Calculated properties

PBE0-D3(BJ)/SMD//B3LYP-D4 with no outer waters and a literature proton hydration energy predicts that the aqueous half-reaction [Ce(C2H4O2)(OH)(H2O)7]³⁺ + e⁻ ⇌ [Ce(C2H3O2)(H2O)7]²⁺ + H2O (ligand, in any protonation state: acetate) (remark: the same calculation in ωB97M-V/SMD missed its lab check; the method's mean absolute error on like measurements is 0.38 V) has an E⁰ vs. standard hydrogen electrode of 2.33 V. LC-ωPBE-D3(BJ)/SMD//B3LYP-D4 with no outer waters and a literature proton hydration energy predicts that the aqueous half-reaction [CuBr(H2O)4]⁺ + e⁻ ⇌ [CuBr(H2O)3] + H2O (remark: the same calculation in ωB97M-V/SMD missed its lab check; the method's mean absolute error on like measurements is 0.44 V) has an E⁰ vs. standard hydrogen electrode of 0.76 V. ωB97M-V/C-PCM//B3LYP-D4 with no outer waters and a literature proton hydration energy gives the aqueous half-reaction [RuF2(OH)3(H2O)]⁻ + e⁻ ⇌ [RuF2(OH)3(H2O)]²⁻ (remark: the same calculation in ωB97M-V/SMD missed its lab check) an E⁰ vs. standard hydrogen electrode of -0.39 V. r2SCAN-D4/SMD//B3LYP-D4 with no outer waters predicts that the aqueous half-reaction [Ge(OH)3(H2O)2]⁺ + 2 H⁺ + 2 e⁻ ⇌ [Ge(OH)(H2O)3]⁺ + H2O (remark: the same calculation in ωB97M-V/SMD missed its lab check; the method's mean absolute error on like measurements is 0.26 V) has an E⁰ vs. standard hydrogen electrode of -0.24 V. PBE0-D3(BJ)/SMD//B3LYP-D4 with 12 explicit outer waters predicts that the 2H⁺/2e⁻ reduction of [PtCl2(OH)3(H2O)]⁻ to [PtCl2(OH)(H2O)]⁻ and 2 H2O in water (remark: the method's mean absolute error on like measurements is 0.19 V) has an E⁰ vs. standard hydrogen electrode of 1.09 V. r2SCAN-D4/SMD//B3LYP-D4 with 12 explicit outer waters gives the aqueous half-reaction [Cu(C2O4)2(H2O)]²⁻ + e⁻ ⇌ [Cu(C2O4)2]³⁻ + H2O (ligand, in any protonation state: oxalate) (remark: the method's mean absolute error on like measurements is 0.30 V) an E⁰ vs. standard hydrogen electrode of -0.69 V. PBE0-D3(BJ)/SMD//B3LYP-D4 with no outer waters and a literature proton hydration energy predicts that the aqueous half-reaction [Pt(OH)4(H2O)2] + 2 e⁻ ⇌ [Pt(OH)4]²⁻ + 2 H2O (remark: the same calculation in ωB97M-V/SMD missed its lab check; the method's mean absolute error on like measurements is 0.38 V) has an E⁰ vs. standard hydrogen electrode of 0.32 V. PBE0-D3(BJ)/SMD//B3LYP-D4 with 12 explicit outer waters gives the aqueous half-reaction [Co(H2O)6]³⁺ + e⁻ ⇌ [Co(H2O)6]²⁺ (remark: the method's mean absolute error on like measurements is 0.19 V) an E⁰ vs. standard hydrogen electrode of 2.07 V. ωB97M-V/SMD//B3LYP-D4 with 12 explicit outer waters predicts that the aqueous half-reaction [WO(OH)2(H2O)3]²⁺ + e⁻ ⇌ [WO(OH)2(H2O)3]⁺ (remark: the method's mean absolute error on like measurements is 0.19 V) has an E⁰ vs. standard hydrogen electrode of 0.05 V. PBE0-D3(BJ)/SMD//B3LYP-D4 with 12 explicit outer waters predicts that the aqueous half-reaction [Cr(OH)(H2O)5]²⁺ + H⁺ + e⁻ ⇌ [Cr(H2O)6]²⁺ (remark: the method's mean absolute error on like measurements is 0.19 V) has an E⁰ vs. standard hydrogen electrode of -0.28 V. r2SCAN-D4/SMD//B3LYP-D4 with 12 explicit outer waters gives the electrochemical reduction of [SnF3(H2O)3]⁺(aq) by 2 e⁻ to give [SnF3]⁻(aq) with loss of 3 H2O (remark: the method's mean absolute error on like measurements is 0.30 V) an E⁰ vs. standard hydrogen electrode of 0.02 V. PBE0-D3(BJ)/SMD//B3LYP-D4 with 12 explicit outer waters predicts that the aqueous half-reaction [CrO2Cl2(H2O)2] + 3 H⁺ + 3 e⁻ ⇌ [CrCl2(OH)(H2O)3] (remark: the method's mean absolute error on like measurements is 0.19 V) has an E⁰ vs. standard hydrogen electrode of 1.80 V. ωB97M-V/C-PCM//B3LYP-D4 with no outer waters and a literature proton hydration energy gives the aqueous half-reaction [Fe(C4H4O6)(H2O)4]⁺ + e⁻ ⇌ [Fe(C4H4O6)(H2O)3] + H2O (ligand, in any protonation state: L-tartrate) (remark: the same calculation in ωB97M-V/SMD missed its lab check) an E⁰ vs. standard hydrogen electrode of 1.25 V. PBE0-D3(BJ)/SMD//B3LYP-D4 with 12 explicit outer waters gives the half-reaction [MoO(OH)2(H2O)3]⁺(aq) + H⁺(aq) + e⁻ → [Mo(OH)3(H2O)3]⁺(aq) (remark: the method's mean absolute error on like measurements is 0.19 V) an E⁰ vs. standard hydrogen electrode of -0.07 V. LC-ωPBE-D3(BJ)/SMD//B3LYP-D4 with no outer waters gives the aqueous half-reaction [MoO2F3(OH)]²⁻ + H⁺ + e⁻ ⇌ [MoOF3(OH)2]²⁻ (remark: the same calculation in ωB97M-V/SMD missed its lab check; the method's mean absolute error on like measurements is 0.44 V) an E⁰ vs. standard hydrogen electrode of 0.38 V. ωB97M-V/C-PCM//B3LYP-D4 with no outer waters gives the aqueous half-reaction [VOF3(H2O)2] + H⁺ + e⁻ ⇌ [VF3(OH)(H2O)2] (remark: the same calculation in ωB97M-V/SMD missed its lab check) an E⁰ vs. standard hydrogen electrode of 0.91 V. ωB97M-V/SMD//B3LYP-D4 with no outer waters and a literature proton hydration energy predicts that the aqueous half-reaction [Cu(NH3)2(H2O)4]²⁺ + e⁻ ⇌ [Cu(NH3)2]⁺ + 4 H2O (remark: this method missed its lab check; the method's mean absolute error on like measurements is 0.49 V) has an E⁰ vs. standard hydrogen electrode of 0.87 V. ωB97M-V/SMD//B3LYP-D4 with 12 explicit outer waters gives the aqueous half-reaction [Sn(OH)2(H2O)4]²⁺ + 2 H⁺ + 2 e⁻ ⇌ [Sn(H2O)5]²⁺ + H2O (remark: the method's mean absolute error on like measurements is 0.19 V) an E⁰ vs. standard hydrogen electrode of 0.23 V. ωB97M-V/C-PCM//B3LYP-D4 with no outer waters gives the aqueous half-reaction [CrO3F2]²⁻ + H2O + 3 H⁺ + 3 e⁻ ⇌ [CrF2(OH)3(H2O)]²⁻ (remark: the same calculation in ωB97M-V/SMD missed its lab check) an E⁰ vs. standard hydrogen electrode of 1.35 V. ωB97M-V/SMD//B3LYP-D4 with no outer waters and a literature proton hydration energy gives the aqueous half-reaction [Ce(OH)3(H2O)4]⁺ + e⁻ ⇌ [Ce(OH)3(H2O)3] + H2O (remark: this method missed its lab check; the method's mean absolute error on like measurements is 0.49 V) an E⁰ vs. standard hydrogen electrode of 0.63 V. PBE0-D3(BJ)/SMD//B3LYP-D4 with 12 explicit outer waters predicts that the half-reaction [VOCl(OH)(H2O)3]⁺(aq) + H⁺(aq) + e⁻ → [VOCl(H2O)4]⁺(aq) (remark: the method's mean absolute error on like measurements is 0.19 V) has an E⁰ vs. standard hydrogen electrode of 1.40 V. ωB97M-V/C-PCM//B3LYP-D4 with no outer waters predicts that the aqueous half-reaction [MoO3F2(H2O)]²⁻ + H⁺ + e⁻ ⇌ [MoOF2(OH)3]²⁻ (remark: the same calculation in ωB97M-V/SMD missed its lab check) has an E⁰ vs. standard hydrogen electrode of 0.25 V. r2SCAN-D4/SMD//B3LYP-D4 with no outer waters and a literature proton hydration energy gives the aqueous half-reaction [Ru(C2H4NO2)(H2O)4]²⁺ + e⁻ ⇌ [Ru(C2H4NO2)(H2O)4]⁺ (ligand, in any protonation state: glycinate) (remark: the same calculation in ωB97M-V/SMD missed its lab check; the method's mean absolute error on like measurements is 0.26 V) an E⁰ vs. standard hydrogen electrode of -0.07 V. ωB97M-V/SMD//B3LYP-D4 with no outer waters and a literature proton hydration energy gives the aqueous half-reaction [Mn(OH)4(H2O)2]⁻ + e⁻ ⇌ [Mn(OH)4]²⁻ + 2 H2O (remark: this method missed its lab check; the method's mean absolute error on like measurements is 0.49 V; a structure keeps a stray imaginary mode) an E⁰ vs. standard hydrogen electrode of -0.38 V.